Simulation summary

* neutral Be atom interacting with a neutral Ga atom in vacuum, lowest-lying state found, classical elastic scattering, repulsive part of the interaction, vs. relative kinetic energy: scalar-relativistic CCSD(T) (remark: not checked against measurements) momentum-transfer cross section (at 100 eV) 1.87 Å², momentum-transfer cross section (at 300 eV) 0.982 Å², momentum-transfer cross section (at 1000 eV) 0.410 Å², momentum-transfer cross section (at 3000 eV) 0.160 Å²
* bare monoclinic HfO2(001) substrate, ordered monolayer of the alcohol C8H18O (R-OH → RO* + H*, R = octyl, H* on a surface anion): BEEF-vdW on rev-vdW-DF2 geometries (remark: not checked against measurements; a small difference, which magnifies errors) reaction energy per added molecule (on going from 2.53 to 3.79 per nm², negative if favourable) -1.7 eV
* bare C54-phase TiSi2(001), reaction MoO2Cl2 → MoO2Cl* + Cl*, 1.57 nm² of surface per supercell: optB88-vdW//r2SCAN+rVV10 (remark: not checked against measurements; other bonds change too; the slab has a lower form) reaction energy (from the separated reactants to the adsorbed products) -5.20 eV
* bare Cu(111) slab, inhibitor layer of (dimethylamino)dimethyl(octyl)silane (bound by SiMe2(nOct)(NMe2) → SiC12H28N* + ½ H2), 1.48 nm² supercell, coverage of 0.7 molecules/nm²: r2SCAN+rVV10 mean length of the C-Cu bonds to the surface 2.02 Å, mean length of the N-Cu bonds to the surface 2.20 Å, mean Bader charge of a molecule's largest adsorbed fragment -0.38 e, change in the cell's dipole moment from the uninhibited surface (positive if its positive end points outward) 0.89 e Å